ZrCl4 adsorbed on hydroxylated monoclinic HfO2(-111), with 2.3 terminal OH, 2.3 bridging OH and 2.3 H2O per nm², coverage 0.76 per nm², intact by rev-vdW-DF2//r²SCAN+rVV10 (remark: not checked against measurements; a bond of the surface opens) → adsorption energy, defined as E(adsorbate/surface) − E(surface) − E(free adsorbate) -2.23 eV
MgPd2 [Pnma], at the r2SCAN equilibrium geometry, lattice constants ordered b < a < c by HSE06 → resistivity–mean free path product for transport along a, constant-λ approximation 14.5 ×10⁻¹⁶ Ω m², ρ₀λ product along b (constant mean free path approximation) 29.4 ×10⁻¹⁶ Ω m², (ρ₀λ)_c, constant mean free path 15.0 ×10⁻¹⁶ Ω m², ρ0λ from the directionally averaged conductivity in the constant-mean-free-path approximation 17.7 ×10⁻¹⁶ Ω m²